Simulation summary

According to PBE, the (010) Ge$_5$Si$_3$C$_2$ surface (Cm) (t$_{film}$ = 7.3 Å) has a γ$_{surf}$ of 0.83 J m-2.

At the rev-vdW-DF2 level, the (110) chalcopyrite CuGaSe$_2$ surface (I-42d) (t$_{film}$ = 4.0 Å) (remark: doubtful: it includes the strain energy of another functional's geometry) shows a γ$_{surf}$ of 0.43 J m-2.

At the PBEsol level, the (10-10) Hf$_2$TaC$_3$ surface (P-3m1) (t$_{film}$ = 11.1 Å) shows a γ$_{surf}$ of 3.94 J m-2.

At the PET-OMAD-S (machine-learned potential) level, the (001) Pd surface (Fm-3m) (t$_{film}$ = 3.9 Å) shows a γ$_{surf}$ of 1.77 J m-2. Experiment gives Pd (fcc, Fm-3m) a mean surface energy of 2.1 J/m².

According to PBEsol, the (100) TiMn$_2$Sn surface (Ama2) (t$_{film}$ = 8.8 Å) (remark: doubtful) has a γ$_{surf}$ of 1.59 J m-2.

According to PET-OMat-S (machine-learned potential), the (010) Cd$_3$HgZnTe$_5$ surface (Cm) (t$_{film}$ = 6.8 Å) has a γ$_{surf}$ of 0.19 J m-2.

At the PBEsol level, the (11-20) HfZr surface (P-6m2) (t$_{film}$ = 9.5 Å) shows a γ$_{surf}$ of 1.92 J m-2.

According to MACE-MPA-0 (machine-learned potential), the (100) surface of Li2MgZrO4 (I-4m2) (4.2 Å film) has a γ$_{surf}$ of 0.71 J m-2.